{"compound": "shorted FeCAP made of (001)-oriented Pca21 Hf0.5Zr0.5O2 and W(110) electrodes", "system": "8 cation planes thick, ordered alloy, bcc W strained to fit the film, abrupt single-domain model, polarization counted from cubic fluorite, with Al in place of all the outermost cations and 1/2 O removed for each outermost cation at its top interface, polarized away from the top interface, planes counted from the interface that the polarization points away from", "method": "r2SCAN+rVV10", "remark": "not checked against measurements", "out-of-plane polar cation–anion displacement δz in cation plane 2 [Å]": 0.29, "out-of-plane polar cation–anion displacement δz in cation plane 3 [Å]": 0.26, "out-of-plane polar cation–anion displacement δz in cation plane 4 [Å]": 0.27, "out-of-plane polar cation–anion displacement δz in cation plane 5 [Å]": 0.28, "out-of-plane polar cation–anion displacement δz in cation plane 6 [Å]": 0.28, "out-of-plane polar cation–anion displacement δz in cation plane 7 [Å]": 0.28}
{"compound": "TiN/o-Hf0.5Zr0.5O2/TiN stack in short circuit ((001)-oriented Pca2_1 film, Ti-terminated (111) electrodes)", "system": "8 cation planes thick, ordered alloy, at -2% biaxial strain, rock-salt TiN strained to fit the film, abrupt single-domain model, polarization counted from cubic fluorite, planes counted from the interface that the polarization points away from", "method": "r2SCAN+rVV10", "remark": "not checked against measurements", "out-of-plane polar cation–anion displacement δz in cation plane 2 [Å]": 0.26, "out-of-plane polar cation–anion displacement δz in cation plane 3 [Å]": 0.28, "out-of-plane polar cation–anion displacement δz in cation plane 4 [Å]": 0.28, "out-of-plane polar cation–anion displacement δz in cation plane 5 [Å]": 0.28, "out-of-plane polar cation–anion displacement δz in cation plane 6 [Å]": 0.28, "out-of-plane polar cation–anion displacement δz in cation plane 7 [Å]": 0.27}
{"compound": "a shorted capacitor of polar (Pca21) Hf0.5Zr0.5O2 (001) between Mo(110) electrodes", "system": "8 cation planes thick, ordered alloy, bcc Mo strained to fit the film, abrupt single-domain model, polarization counted from cubic fluorite, with 1/2 O added and 1/2 H added for each outermost cation at its top interface, polarized toward the top interface, planes counted from the interface that the polarization points away from", "method": "r2SCAN+rVV10", "remark": "not checked against measurements", "out-of-plane polar cation–anion displacement δz in cation plane 2 [Å]": 0.27, "out-of-plane polar cation–anion displacement δz in cation plane 3 [Å]": 0.28, "out-of-plane polar cation–anion displacement δz in cation plane 4 [Å]": 0.29, "out-of-plane polar cation–anion displacement δz in cation plane 5 [Å]": 0.29, "out-of-plane polar cation–anion displacement δz in cation plane 6 [Å]": 0.29, "out-of-plane polar cation–anion displacement δz in cation plane 7 [Å]": 0.29}
{"compound": "shorted FeCAP made of (111)-oriented Pca21 Hf0.5Zr0.5O2 and Ru(0001) electrodes", "system": "6 cation planes thick, ordered alloy, hcp Ru strained to fit the film, abrupt single-domain model, polarization counted from cubic fluorite, with Y in place of all the outermost cations and 1/2 O removed for each outermost cation at its top interface, polarized away from the top interface, planes counted from the interface that the polarization points away from", "method": "r2SCAN+rVV10", "remark": "not checked against measurements", "out-of-plane polar cation–anion displacement δz in cation plane 2 [Å]": 0.14, "out-of-plane polar cation–anion displacement δz in cation plane 3 [Å]": 0.15, "out-of-plane polar cation–anion displacement δz in cation plane 4 [Å]": 0.15, "out-of-plane polar cation–anion displacement δz in cation plane 5 [Å]": 0.15, "out-of-plane polar cation–anion displacement δz in cation plane 6 [Å]": 0.20}